First-principles data

When La8CoNi3 (Pm) is calculated with r2SCAN+rVV10, the shear modulus G is 13 GPa and the elastic modulus (E) is 35 GPa.

We ran DFT-r2SCAN on CuSc23Se24S24 (P1) and found that its shear modulus G is 29 GPa and its elastic modulus (E) is 75 GPa.

When tetragonal SrTaO3 (I4/mcm, #140) is calculated with DFT-r2SCAN, the shear modulus G is 83 GPa and the elastic modulus (E) is 218 GPa.

We ran r2SCAN+U on monoclinic SrVSi2O6 (C2/c, #15) and found that its shear modulus G is 67 GPa and its elastic modulus (E) is 171 GPa.

We ran r2SCAN+rVV10 on monoclinic Cd2Be2TeSe3 (C2, #5) and found that its shear modulus G is 28 GPa and its elastic modulus (E) is 73 GPa.

When hexagonal YZrMnAl3 (P6_3mc, #186) is calculated with DFT-r2SCAN, the shear modulus G is 74 GPa and the elastic modulus (E) is 176 GPa.

We ran DFT-r2SCAN on orthorhombic CoNi9 (Cmcm, #63) and found that its shear modulus G is 91 GPa and its elastic modulus (E) is 239 GPa.

We ran r2SCAN+rVV10 on rutile ZnF2 (P4_2/mnm, #136) and found that its shear modulus G is 33 GPa and its elastic modulus (E) is 91 GPa. Experiment gives it a shear modulus of 39.4 GPa.

When tetragonal Sc2Hf4Pd16Si7 (P4/mmm, #123) is calculated with DFT (LDA), the shear modulus G is 77 GPa and the elastic modulus (E) is 205 GPa.

When cubic Ta7Ru16Al9 (Fm-3m, #225) is calculated with DFT-r2SCAN, the shear modulus G is 134 GPa and the elastic modulus (E) is 342 GPa.

When orthorhombic Fe2WO6 (Pbcn, #60) is calculated with r2SCAN+U, the shear modulus G is 85 GPa and the elastic modulus (E) is 224 GPa.

When orthorhombic Zr2ZnSi2 (Pmmn, #59) is calculated with DFT-r2SCAN, the shear modulus G is 66 GPa and the elastic modulus (E) is 166 GPa.

When hexagonal LaMgGa (P-62m, #189) is calculated with DFT-r2SCAN, the shear modulus G is 37 GPa and the elastic modulus (E) is 90 GPa.

We ran DFT-r2SCAN on orthorhombic TaCoNi2 (Pmmn, #59) and found that its shear modulus G is 99 GPa and its elastic modulus (E) is 260 GPa.

When monoclinic Sr2AuO3 (C2/m, #12) is calculated with DFT-r2SCAN, the shear modulus G is 37 GPa and the elastic modulus (E) is 98 GPa.

We ran DFT-r2SCAN on rhombohedral HgZrO3 (R-3c, #167) and found that its shear modulus G is 70 GPa and its elastic modulus (E) is 185 GPa.

When CsWS3 (Immm) is calculated with r2SCAN+rVV10, the shear modulus G is 6 GPa and the elastic modulus (E) is 16 GPa.

We ran DFT-r2SCAN on FePd6Pt4Cd (P4/mmm) and found that its shear modulus G is 60 GPa and its elastic modulus (E) is 164 GPa.

When monoclinic Al3VO6 (P2_1/m, #11) is calculated with r2SCAN+U, the shear modulus G is 90 GPa and the elastic modulus (E) is 235 GPa.

When orthorhombic W2NiPt3 (Pmmn, #59) is calculated with DFT-r2SCAN, the shear modulus G is 129 GPa and the elastic modulus (E) is 338 GPa.

When hexagonal ScW2AlB4 (P6_3/mmc, #194) is calculated with DFT-r2SCAN, the shear modulus G is 164 GPa and the elastic modulus (E) is 398 GPa.

We ran DFT-r2SCAN on monoclinic LiZn5Ti12O30 (Cm, #8) and found that its shear modulus G is 62 GPa and its elastic modulus (E) is 165 GPa.

When triclinic V12WN3 (P-1, #2) is calculated with DFT-r2SCAN, the shear modulus G is 101 GPa and the elastic modulus (E) is 266 GPa.

When rhombohedral Ga2Ge2AsTe (R-3m, #166) is calculated with r2SCAN+rVV10, the shear modulus G is 29 GPa and the elastic modulus (E) is 72 GPa.

We ran r2SCAN+rVV10 on tetragonal Cu3PTe4 (I-42m, #121) and found that its shear modulus G is 26 GPa and its elastic modulus (E) is 68 GPa.

When Li3Ga4Se8 (P-4) is calculated with r2SCAN+rVV10, the shear modulus G is 9 GPa and the elastic modulus (E) is 25 GPa.

We ran r2SCAN+rVV10 on triclinic MnIn14GeTe8Se16 (P1, #1) and found that its shear modulus G is 12 GPa and its elastic modulus (E) is 29 GPa.

We ran DFT-r2SCAN on rhombohedral SrPd7ClF15 (R3, #146) and found that its shear modulus G is 30 GPa and its elastic modulus (E) is 83 GPa.

When monoclinic KCr2Te4 (P2_1/m, #11) is calculated with r2SCAN+rVV10, the shear modulus G is 13 GPa and the elastic modulus (E) is 33 GPa.

We ran DFT-r2SCAN on Y6ThSe8 (Fm-3m) and found that its shear modulus G is 40 GPa and its elastic modulus (E) is 101 GPa.

When Ta2CSe (P-3m1) is calculated with DFT-r2SCAN, the shear modulus G is 46 GPa and the elastic modulus (E) is 113 GPa.

When Ag3Zn4 (P63/m) is calculated with DFT-r2SCAN, the shear modulus G is 31 GPa and the elastic modulus (E) is 85 GPa.